Computed values

According to HSE06, the Au3Sc(001) surface (space group #59) (14.9 Å thick film) has a DOS within ~0.2 eV of EF of 0.314 states/eV per atom.
According to r²SCAN, N on the O site in OSc3Zn (space group #176) (1 in every 6 substituted) has a DOS within ~0.4 eV of EF of 0.754 states/eV per atom.
At the HSE06 level, the Mg2NSc6(111) surface (space group #225) (5.2 Å thick film) shows a computed bandgap energy of 0.0 eV.
According to HSE06, neutral antisite Ag on the Y sublattice (site 2 of 3) in Ag4CaY3 (space group #123) (32-atom simulation cell) has a DOS within ~0.4 eV of EF of 0.576 states/eV per atom.
According to PBEsol, the Co2NiW(100) surface (space group #119) (3.5 Å thick film) has a computed bandgap energy of 0.0 eV.
At the PBEsol level, the neutral Na vacancy in KNaNbO5Sm (space group #129) (36-atom supercell, referenced to the pure elements) shows an E_form of 3.1 eV.
At the r²SCAN level, Mn5Nb6Ru (space group #71) shows a ΘD (elastic) of 466.2 K.
According to HSE06, Ta2WAlC2 (space group P3m1) has a DOS within ~0.4 eV of EF of 0.329 states/eV per atom.
At the r²SCAN level, C2Hf3Si (space group #194) shows a DOS within ~0.4 eV of EF of 0.260 states/eV per atom.
According to r²SCAN, the OsP4Ru(110) surface (space group #10) (12.6 Å thick film) has a computed bandgap energy of 0.0 eV.
At the PBEsol level, TiNb5Mo4Co2 (space group I4mm) shows a transverse wave speed cT in a polycrystalline solid of 2.608 km/s and a ΘD (elastic) of 352.0 K.
According to MS-B86bl, Cd on the Ge site in Co7Ge6Hf4 (space group #229) (1 in every 12 substituted) has a DOS within ~0.4 eV of EF of 0.408 states/eV per atom.
At the HISS level, the AsGaRa(11-20) surface (space group #156) (10.9 Å thick film) shows a computed bandgap energy of 0.5 eV.
At the HSE06+D3 level, BrHIY (space group #186) shows a mean atomic volume of 25 Å3/atom.
According to PBEsol, the zinc blende BeO(110) surface (13.4 Å thick film) has an E_vac − E_VBM of 7.3 eV.
According to r²SCAN, Rh on the Cd site in tetragonal CdCu2GeSe4 (1 in every 5 substituted) has a ΔE_sub of 1.9 eV.
At the PBEsol level, the neutral Ta vacancy (site 1 of 3) in AsNb3P5Ta3 (space group #8) (36-atom simulation cell) (remark: doubtful) shows a total spin moment per cell of 0.427 μB and a highest spin magnetic moment among all atomic sites of 0.035 μB.
According to r²SCAN, a neutral Au vacancy in PdAu (space group Pmma) (32-atom cell) has a mean outward NN displacement Δr around the defect of -0.045 angstrom and a largest host-atom relaxation distance of 0.068 angstrom.
According to HSE06, the (10-10) surface of MoVC2 (space group P-3m1) (12.4 Å film) has a computed bandgap energy of 0.0 eV.
According to vdW-DF-C09, a neutral Ga vacancy (next to 1 In and 3 Se) in InGaSeTe (space group R3m) (32-atom cell, from the pure elements) (remark: doubtful: it includes the strain energy of another functional's geometry) has an E_form of 2.0 eV.
According to HSE06, Zn on the Al site (site 9 of 9) in AgAl9CuPt (space group #99) (1 in every 36 substituted) has a ΔE_sub of 0.0 eV.
According to HSE06, AgBC4N4 (space group P-43m) has a computed maximum bandgap in the neighbourhood of the Fermi energy of 6.117 eV and a computed E_gap (HOMO-LUMO) of 6.117 eV.
According to PET-OMat-S (machine-learned potential), the neutral Al vacancy (next to 4 N) in Al4As3Ga4N5 (space group #8) (32-atom supercell, referenced to the pure elements) (remark: doubtful: a label or description may not fit the structure that was computed) has an E_form of 0.7 eV.
At the OFR2 level, Hf on the Ti site (site 2 of 2) in NiS6Ti3 (space group #163) (1 in every 12 substituted) shows a DOS within ~0.4 eV of EF of 0.448 states/eV per atom.
At the PET-MAD-S 1.6 (machine-learned potential) level, BaSr3Ca4Sn4 (space group Pm) shows an E_f of -0.8 eV/atom.
At the LDA level, Mn5MoV4 (space group #123) (remark: doubtful: it includes the strain energy of another functional's geometry) shows an E_f of -0.2 eV/atom.
At the PBEsol level, the CuPd2Pt(010) surface (space group #63) (7.7 Å thick film) shows a surface energy γ of 1.9 J/m².
According to rigid-ion Morse (force field), the GeO4Ti(100) surface (space group #119) (3.7 Å thick film) has a surface energy γ of 1.6 J/m².
At the PBEsol level, FeCuSb2Te2 (space group Pmc21) (remark: not the ground state) shows an E_f of 0.2 eV/atom.
At the LDA level, Bi on the Sn site in AgS4ScSn (space group #74) (1 in every 4 substituted) (remark: doubtful) shows a total spin moment per cell of 0.000 μB and a highest spin magnetic moment among all atomic sites of 0.000 μB.
At the PET-OMat-S (machine-learned potential) level, MoNi2Pt (space group #139) shows a Voigt–Reuss–Hill shear modulus of 88.92 GPa, an aggregate Young's modulus Y (VRH) of 237.1 GPa, an elastic stiffness constant C11 of 330.1 GPa, an elastic stiffness constant C12 of 206.4 GPa, an elastic stiffness constant C13 of 193.7 GPa and an elastic stiffness constant C33 of 288.8 GPa.
According to EAM (force field), the Ag3Pt(11-20) surface (space group #166) (8.4 Å thick film) has a surface energy γ of 1.4 J/m².